Calculated properties

Sr9Co2Mn5O21 (#15) by r2SCAN+U => magnetization M 0.00 μB/atom
Sr6MgCu (#38) by r2SCAN => magnetization M 0.04 μB/atom
Y4GaS2 (Cmcm) by r2SCAN => magnetization M 0.03 μB/atom
V4WRu5 (#123) by r2SCAN => magnetization M 0.24 μB/atom
Cu3Mn3Se8 (R-3m) by r2SCAN => magnetization M 0.64 μB/atom
NaCd2PuO6 (#146) by r2SCAN+U => magnetization M 0.10 μB/atom
Ba4AsSe3 (#221) by r2SCAN+rVV10 => magnetization M 0.12 μB/atom
Ag3PuI2Cl6 (#12) by r2SCAN+U => magnetization M 0.26 μB/atom
CuMn(SeO4)2 (#12) by r2SCAN+U => magnetization M 0.00 μB/atom
La2Bi7O14 (#1) by r2SCAN => magnetization M 0.00 μB/atom
MgTi3Zn6 (#11) by r2SCAN => magnetization M 0.00 μB/atom
Ti5In2 (C2/m) by r2SCAN => magnetization M 0.00 μB/atom
Fr2LiGdBr6 (#225) by r2SCAN+rVV10 => magnetization M 0.70 μB/atom
CoAgZn6 (P-6m2) by r2SCAN => magnetization M 0.00 μB/atom
K2UBr6 (#162) by r2SCAN+rVV10 => magnetization M 0.22 μB/atom
Ba2CuF6 (#64) by r2SCAN => magnetization M 0.11 μB/atom
Ce2GeNbN5 (#36) by r2SCAN => magnetization M 0.00 μB/atom
Ca2Mn2O5 (#55) by r2SCAN+U => magnetization M 0.00 μB/atom
RbMnNpBr6 (#163) by r2SCAN+U+rVV10 => magnetization M 0.00 μB/atom
Fr2FeS2 (#72) by r2SCAN+rVV10 => magnetization M 0.80 μB/atom
CaCu3Ga2Ru2O12 (#201) by r2SCAN+U => magnetization M 0.15 μB/atom
Ag2MnBr6 (#58) by r2SCAN+U+rVV10 => magnetization M 0.34 μB/atom
CaYIrAg (P4mm) by r2SCAN => magnetization M 0.04 μB/atom
HfCo4In (#216) by r2SCAN => magnetization M 1.07 μB/atom